Compound & Case & Theory & Remark & Result \\
\hline
SiMe3(OMe) adsorbed on bare C54-TiSi2(001) & coverage 0.64 per nm², intact & r²SCAN+rVV10 & the thin slab distorts; the surface is metastable, as it has a lower form; at best metastable, as a reacted form is lower in r2SCAN+rVV10; a bond of the surface opens & shortest bond from adsorbate O to surface Ti 2.16 Å; maximum change in Si–O bond length upon adsorption 0.068 Å; maximum change in C–O bond length upon adsorption 0.043 Å; maximum change in Si–C bond length upon adsorption -0.012 Å \\
Ti(OiPr)4 adsorbed on bare TiN(100) & coverage 0.56 per nm², intact & r²SCAN+rVV10 & - & shortest bond from adsorbate O to surface Ti 2.08 Å; shortest bond from adsorbate Ti to surface N 1.91 Å; maximum change in Ti–O bond length upon adsorption 0.214 Å \\
Ti(OMe)4 adsorbed on hydroxylated anatase TiO2(001), with 4.7 terminal OH per nm² & coverage 0.78 per nm², intact & r²SCAN+rVV10 & the real surface's reconstruction is left out & shortest bond from adsorbate O to surface Ti 2.02 Å; shortest bond from adsorbate Ti to surface O 1.96 Å; maximum change in Ti–O bond length upon adsorption 0.173 Å; maximum change in C–O bond length upon adsorption 0.026 Å \\
atomic O adsorbed on clean Ti(0001) & coverage 0.84 per nm² & rev-vdW-DF2 & the program warned about an electronic state & shortest bond from adsorbate O to surface Ti 1.93 Å \\